We ran HSE06 hybrid DFT on a pair made of antisite O on the N sublattice and the Si vacancy in N2 O1 Si2 (Cmc2<sub>1</sub>, orthorhombic) (minimum-energy configuration at every charge state) (remark: not checked against measurements) and found that its lowest principal value of the elastic dipole (positive if it expands the crystal) (charge -1, Fermi level at the valence band top) is -28.9 eV, its middle principal value of the elastic dipole (positive if it expands the crystal) (charge -1, Fermi level at the valence band top) is 0.7 eV and its highest principal value of the elastic dipole (positive if it expands the crystal) (charge -1, Fermi level at the valence band top) is 3.5 eV.

When the Si vacancy in alpha-quartz SiO<sub>2</sub> (P3<sub>2</sub>21, trigonal) (minimum-energy configuration at every charge state) is calculated with DD-r2SCAN (remark: depends on the cell's size; not checked against measurements), the lowest principal value of the elastic dipole (positive if it expands the crystal) (charge 0) is -23.5 eV, the middle principal value of the elastic dipole (positive if it expands the crystal) (charge 0) is 0.6 eV and the highest principal value of the elastic dipole (positive if it expands the crystal) (charge 0) is 12.4 eV.

When Fe on Mg's site in MgO (Fm-3m) (in its lowest form at each charge) is calculated with DD-r2SCAN (remark: the supercell may bias an open shell's anisotropy; not checked against measurements), the lowest principal value of the elastic dipole (positive if it expands the crystal) (charge 0) is 1.0 eV, the middle principal value of the elastic dipole (positive if it expands the crystal) (charge 0) is 3.1 eV and the highest principal value of the elastic dipole (positive if it expands the crystal) (charge 0) is 3.1 eV.

When Li on Al's site next to Ti on Al's site in wurtzite AlN (P63mc) (in its lowest form at each charge) is calculated with DD-r2SCAN (remark: not checked against measurements), the lowest principal value of the elastic dipole (positive if it expands the crystal) (charge -2, Fermi level at the valence band top) is -7.8 eV, the middle principal value of the elastic dipole (positive if it expands the crystal) (charge -2, Fermi level at the valence band top) is 22.6 eV and the highest principal value of the elastic dipole (positive if it expands the crystal) (charge -2, Fermi level at the valence band top) is 22.8 eV.

We ran HSE06 hybrid DFT on Pd on Si's site in diamond cubic Si (Fd-3m) (in its lowest form at each charge) and found that its lowest principal value of the elastic dipole (positive if it expands the crystal) (charge +1, Fermi level at the valence band top) is -4.3 eV, its middle principal value of the elastic dipole (positive if it expands the crystal) (charge +1, Fermi level at the valence band top) is -3.2 eV and its highest principal value of the elastic dipole (positive if it expands the crystal) (charge +1, Fermi level at the valence band top) is 5.3 eV.

We ran HSE06 hybrid DFT on Zr-site Ir in monoclinic ZrO<sub>2</sub> (minimum-energy configuration at every charge state) (remark: the spin is unsure; the supercell may bias an open shell's anisotropy; not checked against measurements) and found that its lowest principal value of the elastic dipole (positive if it expands the crystal) (charge +1, Fermi level at the valence band top) is -11.3 eV, its middle principal value of the elastic dipole (positive if it expands the crystal) (charge +1, Fermi level at the valence band top) is -1.5 eV and its highest principal value of the elastic dipole (positive if it expands the crystal) (charge +1, Fermi level at the valence band top) is 6.1 eV.

When a pair made of Ga-site Li and N-site O in Ga1 N1 (minimum-energy configuration at every charge state) is calculated with HSEsol (remark: not checked against measurements), the lowest principal value of the elastic dipole (positive if it expands the crystal) (charge +1, Fermi level at the valence band top) is -0.3 eV, the middle principal value of the elastic dipole (positive if it expands the crystal) (charge +1, Fermi level at the valence band top) is 2.9 eV and the highest principal value of the elastic dipole (positive if it expands the crystal) (charge +1, Fermi level at the valence band top) is 8.1 eV.

When a pair made of O-site N and an interstitial H atom in cuprite Cu<sub>2</sub>O (minimum-energy configuration at every charge state) is calculated with r2SCAN meta-GGA (remark: not checked against measurements), the lowest principal value of the elastic dipole (positive if it expands the crystal) (charge 0) is -0.8 eV, the middle principal value of the elastic dipole (positive if it expands the crystal) (charge 0) is 0.0 eV and the highest principal value of the elastic dipole (positive if it expands the crystal) (charge 0) is 1.3 eV.

When a pair made of N-site O and an interstitial O atom in β-Si<sub>3</sub>N<sub>4</sub> (minimum-energy configuration at every charge state) is calculated with DD-r2SCAN (remark: not checked against measurements), the lowest principal value of the elastic dipole (positive if it expands the crystal) (charge -3, Fermi level at the valence band top) is -1.3 eV, the middle principal value of the elastic dipole (positive if it expands the crystal) (charge -3, Fermi level at the valence band top) is 5.2 eV and the highest principal value of the elastic dipole (positive if it expands the crystal) (charge -3, Fermi level at the valence band top) is 22.1 eV.

When a pair made of Ga-site Li and the O vacancy in monoclinic Ga<sub>2</sub>O<sub>3</sub> (minimum-energy configuration at every charge state) is calculated with DD-r2SCAN (remark: not checked against measurements), the lowest principal value of the elastic dipole (positive if it expands the crystal) (charge 0) is -1.1 eV, the middle principal value of the elastic dipole (positive if it expands the crystal) (charge 0) is 3.1 eV and the highest principal value of the elastic dipole (positive if it expands the crystal) (charge 0) is 4.6 eV.

When a pair made of Ga-site Si and the Ga vacancy in CuAu-I ordered In<sub>0.5</sub>Ga<sub>0.5</sub>As (chemically ordered alloy, most stable configuration at every charge state) is calculated with DD-r2SCAN (remark: not checked against measurements), the lowest principal value of the elastic dipole (positive if it expands the crystal) (charge -1, Fermi level at the valence band top) is -9.3 eV, the middle principal value of the elastic dipole (positive if it expands the crystal) (charge -1, Fermi level at the valence band top) is -6.2 eV and the highest principal value of the elastic dipole (positive if it expands the crystal) (charge -1, Fermi level at the valence band top) is -3.9 eV.

When Ga on Zn's site in InGaZnO4 (P2/m) (with its cations ordered, in its lowest form at each charge) is calculated with HSE06 hybrid DFT (remark: not checked against measurements), the lowest principal value of the elastic dipole (positive if it expands the crystal) (charge +1, Fermi level at the valence band top) is -3.3 eV, the middle principal value of the elastic dipole (positive if it expands the crystal) (charge +1, Fermi level at the valence band top) is -2.4 eV and the highest principal value of the elastic dipole (positive if it expands the crystal) (charge +1, Fermi level at the valence band top) is 3.2 eV.

When In-site Mo in bixbyite In<sub>2</sub>O<sub>3</sub> (minimum-energy configuration at every charge state) is calculated with HSE06 hybrid DFT (remark: not checked against measurements), the lowest principal value of the elastic dipole (positive if it expands the crystal) (charge +3, Fermi level at the valence band top) is 0.6 eV, the middle principal value of the elastic dipole (positive if it expands the crystal) (charge +3, Fermi level at the valence band top) is 0.8 eV and the highest principal value of the elastic dipole (positive if it expands the crystal) (charge +3, Fermi level at the valence band top) is 2.8 eV.

When Co on Ru's site next to a vacancy of Ru in hcp Ru (P63/mmc) (in the lowest form on its migration path) is calculated with r2SCAN meta-GGA (remark: a rival form or path lies close; the same calculation in PBEsol missed its lab check), the lowest principal value of the elastic dipole (positive if it expands the crystal) is -14.7 eV, the middle principal value of the elastic dipole (positive if it expands the crystal) is -12.5 eV and the highest principal value of the elastic dipole (positive if it expands the crystal) is -10.8 eV.

When Ni on Y's site in cubic Y2O3 (Ia-3) (in its lowest form at each charge) is calculated with HSE06 hybrid DFT (remark: the supercell may bias an open shell's anisotropy; not checked against measurements), the lowest principal value of the elastic dipole (positive if it expands the crystal) (charge 0) is -17.6 eV, the middle principal value of the elastic dipole (positive if it expands the crystal) (charge 0) is -10.7 eV and the highest principal value of the elastic dipole (positive if it expands the crystal) (charge 0) is -8.3 eV.

When Rh on Ti's site in C54 TiSi2 (Fddd) is calculated with GGA-PBEsol (remark: not checked against measurements), the lowest principal value of the elastic dipole (positive if it expands the crystal) is -5.4 eV, the middle principal value of the elastic dipole (positive if it expands the crystal) is -3.6 eV and the highest principal value of the elastic dipole (positive if it expands the crystal) is -2.7 eV.

We ran RPBE on Sn on Co's site in hcp Co (P63/mmc) (remark: this method missed its lab check) and found that its lowest principal value of the elastic dipole (positive if it expands the crystal) is 10.5 eV, its middle principal value of the elastic dipole (positive if it expands the crystal) is 10.5 eV and its highest principal value of the elastic dipole (positive if it expands the crystal) is 11.6 eV.

We ran r2SCAN meta-GGA on a pair made of the As vacancy and the B vacancy in cubic BAs (F-43m, cubic) (minimum-energy configuration at every charge state) (remark: not checked against measurements) and found that its lowest principal value of the elastic dipole (positive if it expands the crystal) (charge +1, Fermi level at the valence band top) is -0.4 eV, its middle principal value of the elastic dipole (positive if it expands the crystal) (charge +1, Fermi level at the valence band top) is -0.4 eV and its highest principal value of the elastic dipole (positive if it expands the crystal) (charge +1, Fermi level at the valence band top) is 3.5 eV.

When a pair made of Ni-site Ag and the Ni vacancy in orthorhombic NiSi (Pnma, orthorhombic) (at the global minimum of its migration energy profile) is calculated with GGA-PBEsol (remark: a rival form or path lies close; not checked against measurements), the lowest principal value of the elastic dipole (positive if it expands the crystal) is 2.9 eV, the middle principal value of the elastic dipole (positive if it expands the crystal) is 4.5 eV and the highest principal value of the elastic dipole (positive if it expands the crystal) is 4.6 eV.

We ran DD-r2SCAN on an interstitial As atom in Ge (at the global minimum of its migration energy profile) (remark: a rival form or path lies close; the same calculation in r2SCAN missed its lab check) and found that its lowest principal value of the elastic dipole (positive if it expands the crystal) (charge 0) is 8.0 eV, its middle principal value of the elastic dipole (positive if it expands the crystal) (charge 0) is 10.8 eV and its highest principal value of the elastic dipole (positive if it expands the crystal) (charge 0) is 21.4 eV.

We ran r2SCAN meta-GGA on a pair made of Zr-site Al and the O vacancy in ordered Hf<sub>0.5</sub>Zr<sub>0.5</sub>O<sub>2</sub> (Pc, monoclinic) (chemically ordered alloy, most stable configuration at every charge state) (remark: not checked against measurements) and found that its lowest principal value of the elastic dipole (positive if it expands the crystal) (charge -1, Fermi level at the valence band top) is -15.1 eV, its middle principal value of the elastic dipole (positive if it expands the crystal) (charge -1, Fermi level at the valence band top) is -11.4 eV and its highest principal value of the elastic dipole (positive if it expands the crystal) (charge -1, Fermi level at the valence band top) is 0.2 eV.

When Si-site Pt in 4H-SiC (minimum-energy configuration at every charge state) is calculated with r2SCAN meta-GGA (remark: not checked against measurements), the lowest principal value of the elastic dipole (positive if it expands the crystal) (charge +1, Fermi level at the valence band top) is 7.6 eV, the middle principal value of the elastic dipole (positive if it expands the crystal) (charge +1, Fermi level at the valence band top) is 7.6 eV and the highest principal value of the elastic dipole (positive if it expands the crystal) (charge +1, Fermi level at the valence band top) is 11.6 eV.

We ran HSE06 hybrid DFT on Hf-site Zn in Hf1 O4 Si1 (I4<sub>1</sub>/amd, tetragonal) (minimum-energy configuration at every charge state) (remark: not checked against measurements) and found that its lowest principal value of the elastic dipole (positive if it expands the crystal) (charge 0) is -1.6 eV, its middle principal value of the elastic dipole (positive if it expands the crystal) (charge 0) is 6.5 eV and its highest principal value of the elastic dipole (positive if it expands the crystal) (charge 0) is 11.9 eV.

When La-site vanadium in A-type La<sub>2</sub>O<sub>3</sub> (minimum-energy configuration at every charge state) is calculated with DD-r2SCAN (remark: the supercell may bias an open shell's anisotropy; not checked against measurements), the lowest principal value of the elastic dipole (positive if it expands the crystal) (charge 0) is -8.7 eV, the middle principal value of the elastic dipole (positive if it expands the crystal) (charge 0) is -8.7 eV and the highest principal value of the elastic dipole (positive if it expands the crystal) (charge 0) is 0.0 eV.

We ran RPBE on an interstitial N atom in α-Ti (at the global minimum of its migration energy profile) (remark: the same calculation in PBEsol missed its lab check) and found that its lowest principal value of the elastic dipole (positive if it expands the crystal) is 2.4 eV, its middle principal value of the elastic dipole (positive if it expands the crystal) is 2.4 eV and its highest principal value of the elastic dipole (positive if it expands the crystal) is 3.8 eV.

When interstitial Cl in theta-Al2O3 (C2/m) (in the lowest form on its migration path) is calculated with r2SCAN meta-GGA (remark: not checked against measurements), the lowest principal value of the elastic dipole (positive if it expands the crystal) (charge -1, Fermi level at the valence band top) is 3.6 eV, the middle principal value of the elastic dipole (positive if it expands the crystal) (charge -1, Fermi level at the valence band top) is 29.1 eV and the highest principal value of the elastic dipole (positive if it expands the crystal) (charge -1, Fermi level at the valence band top) is 40.3 eV.

When a pair made of O-site N and an interstitial H atom in monoclinic HfO<sub>2</sub> (minimum-energy configuration at every charge state) is calculated with DD-r2SCAN (remark: the pair may not be bound; not checked against measurements), the lowest principal value of the elastic dipole (positive if it expands the crystal) (charge -2, Fermi level at the valence band top) is 0.8 eV, the middle principal value of the elastic dipole (positive if it expands the crystal) (charge -2, Fermi level at the valence band top) is 6.2 eV and the highest principal value of the elastic dipole (positive if it expands the crystal) (charge -2, Fermi level at the valence band top) is 16.2 eV.

When Cu on Ta's site next to a vacancy of Ta in Ta (Im-3m) (in the lowest form on its migration path) is calculated with RPBE (remark: the same calculation in PBEsol missed its lab check), the lowest principal value of the elastic dipole (positive if it expands the crystal) is -16.3 eV, the middle principal value of the elastic dipole (positive if it expands the crystal) is -16.3 eV and the highest principal value of the elastic dipole (positive if it expands the crystal) is -15.6 eV.

We ran DD-r2SCAN on interstitial P in zinc-blende InP (F-43m) (in its lowest form at each charge) and found that its lowest principal value of the elastic dipole (positive if it expands the crystal) (charge +1, Fermi level at the valence band top) is 3.8 eV, its middle principal value of the elastic dipole (positive if it expands the crystal) (charge +1, Fermi level at the valence band top) is 9.4 eV and its highest principal value of the elastic dipole (positive if it expands the crystal) (charge +1, Fermi level at the valence band top) is 17.0 eV.

We ran HSE06 hybrid DFT on an interstitial Co atom in diamond (C) (at the global minimum of its migration energy profile) (remark: a rival form or path lies close; the same calculation in r2SCAN missed its lab check) and found that its lowest principal value of the elastic dipole (positive if it expands the crystal) (charge 0) is 21.8 eV, its middle principal value of the elastic dipole (positive if it expands the crystal) (charge 0) is 58.7 eV and its highest principal value of the elastic dipole (positive if it expands the crystal) (charge 0) is 58.7 eV.

When a pair made of Si-site P and an interstitial H atom in zincblende Si<sub>0.5</sub>Ge<sub>0.5</sub> (chemically ordered alloy, most stable configuration at every charge state) is calculated with DD-r2SCAN (remark: not checked against measurements), the lowest principal value of the elastic dipole (positive if it expands the crystal) (charge 0) is 0.2 eV, the middle principal value of the elastic dipole (positive if it expands the crystal) (charge 0) is 0.2 eV and the highest principal value of the elastic dipole (positive if it expands the crystal) (charge 0) is 2.6 eV.

When Ta-site Ge in theta-TaN (P-6m2, hexagonal) is calculated with r2SCAN meta-GGA (remark: not checked against measurements), the lowest principal value of the elastic dipole (positive if it expands the crystal) is -0.7 eV, the middle principal value of the elastic dipole (positive if it expands the crystal) is -0.7 eV and the highest principal value of the elastic dipole (positive if it expands the crystal) is 8.8 eV.